Calculated properties

formula & symmetry & method & result \\
\hline
CeAgSn & P63mc & r²SCAN & maximum spin moment within an atomic sphere 1.06 μB; ΔE (lowest non-altermagnetic order minus lowest altermagnetic order) -16 meV per magnetic atom \\
tetragonal Cr$_3$PdPt$_{12}$ & P4/mmm, #123 & r²SCAN & maximum spin moment within an atomic sphere 3.27 μB \\
orthorhombic Ba$_5$Sb$_2$AsO & Cmc2$_1$, #36 & r2SCAN+rVV10 & maximum spin moment within an atomic sphere 0.25 μB; ΔE (lowest non-altermagnetic order minus lowest altermagnetic order) -0.5 meV per magnetic atom \\
La2MnC2 & C2/m & r²SCAN & maximum spin moment within an atomic sphere 1.22 μB \\
rhombohedral ZnNi$_4$O$_8$ & R$\bar{3}$m, #166 & r2SCAN+U & maximum spin moment within an atomic sphere 1.68 μB \\
CuF$_{8}$K$_{2}$Rb & P2/m, no. 10 & r²SCAN & maximum spin moment within an atomic sphere 0.51 μB \\
TlCuZrF7 & Cmcm & r2SCAN+U & maximum spin moment within an atomic sphere 0.83 μB \\
rhombohedral Zr$_3$Fe$_7$ZnAl & R3m, #160 & r²SCAN & maximum spin moment within an atomic sphere 2.42 μB \\
orthorhombic Ti$_6$Pd$_5$Pt & Immm, #71 & r²SCAN & maximum spin moment within an atomic sphere 0.64 μB; ΔE (lowest non-altermagnetic order minus lowest altermagnetic order) -19 meV per magnetic atom \\
orthorhombic PuTcB$_2$ & Pnma, #62 & r²SCAN & maximum spin moment within an atomic sphere 4.22 μB; ΔE (lowest non-altermagnetic order minus lowest altermagnetic order) -86 meV per magnetic atom \\
tetragonal VTe$_4$ & P4/nbm, #125 & r2SCAN+rVV10 & maximum spin moment within an atomic sphere 1.77 μB \\
Br$_{5}$Te$_{4}$U & P-1, no. 2 & r2SCAN+rVV10 & maximum spin moment within an atomic sphere 1.95 μB \\